{"formula": "CaMgRh2O5", "sg": "Pmc21", "xc": "r2SCAN", "density ρ [g cm⁻³]": 6.07, "energy relative to competing phases [meV/atom]": 41, "cohesive energy [eV per atom]": 5.12}
{"formula": "tetragonal Pd5NiSe", "sg": "P4/mmm", "xc": "r2SCAN", "formation enthalpy [eV per atom]": -0.1}
{"formula": "Pd2Hg3", "sg": "I4/mmm", "xc": "r2SCAN+rVV10", "theoretical bandgap [eV]": 0.0}
{"formula": "orthorhombic AlFe2YC", "sg": "Cmcm", "xc": "r2SCAN", "volume per atom [Å³/atom]": 14}
{"formula": "tetragonal GeIr2O7", "sg": "P42/mnm", "xc": "PET-OMat, harmonic, on a structure that the potential relaxed and DFT didn't", "minimum optical mode frequency at Γ from a machine-learning force field (MLFF, imaginary modes negative) [1/cm]": 40, "highest Γ-point phonon frequency without LO-TO splitting (machine-learning potential) [1/cm]": 762, "lowest vibrational wavenumber among modes that double the unit cell (machine-learned force field, negative when imaginary) [1/cm]": 21, "largest imaginary phonon frequency from a machine-learning potential (given as negative, 0 if none) [1/cm]": 0, "phonon ω_max (MLIP) [1/cm]": 768, "average phonon frequency from a machine-learning interatomic potential [1/cm]": 398}
{"formula": "Sb", "sg": "R-3m", "experimental value": "Sb (trigonal, R-3m): bulk modulus = 40.4 GPa (single crystal, 295 K, Reuss value from single-crystal elastic constants)", "xc": "r2SCAN+D4", "bulk modulus B0 [GPa]": 27}
{"formula": "Cd2SeI2", "sg": "Cmc21", "xc": "r2SCAN+D4", "modulus of elasticity in shear [GPa]": 7, "Young's modulus [GPa]": 19}
{"formula": "tetragonal V3S", "sg": "P42/nbc", "xc": "r2SCAN", "density ρ [g cm⁻³]": 6.17, "energy relative to competing phases [meV/atom]": 32, "cohesive energy [eV per atom]": 4.87, "electronic DOS g(EF) [per eV per atom]": 0.63}
{"formula": "trigonal Ni3P2", "sg": "P-3m1", "case": "without spin polarization", "xc": "r2SCAN+rVV10", "volume per atom [Å³/atom]": 12}
{"formula": "tetragonal Al2Co3", "sg": "I4/mmm", "xc": "PBEsol", "remark": "the magnetic order is undecided", "largest local moment [Bohr magnetons]": 1.35, "magnetic polarization J [T]": 0.54, "unsigned degree of spin polarisation at EF [%]": 50, "E(lowest non-FM order) − E(FM) [meV per magnetic atom]": 2}
{"formula": "MgV2Se3", "sg": "P-6m2", "xc": "r2SCAN+rVV10", "formation enthalpy [eV per atom]": -1.2}
{"formula": "tetragonal Bi2TaTi", "sg": "P4bm", "xc": "r2SCAN+rVV10", "formation enthalpy [eV per atom]": -0.1}